Calculated properties

r2SCAN meta-GGA run on Tl₅Br₄I [I4/mmm] finished: volume = 38.7 Å³/atom
r2SCAN meta-GGA run on Rh3Si [I4/mcm] finished: volume = 13.3 Å³/atom
PET-OMat-S+D3(BJ) (machine-learned potential) run on MgGeN₂ [P2₁/c] finished: volume = 12.4 Å³/atom
r2SCAN meta-GGA run on Cu₂GeS₃ [Imm2] finished: volume = 18.3 Å³/atom
PET-OMat-S (machine-learned potential) run on Sc-Pd-Zn compound Sc₂Pd₄Zn₃ [C2/m] finished: volume = 16.0 Å³/atom
DFT (PBEsol) run on osmium indium oxide (OsInO₄) [P2₁/c] (remark: doubtful) finished: volume = 11.8 Å³/atom
DFT (PBEsol) run on LaIrRhSnP [P4/nmm] finished: volume = 18.4 Å³/atom
vdW-DF3-opt2 run on NaAgGaAlO₄ [I4̄] finished: volume = 13.0 Å³/atom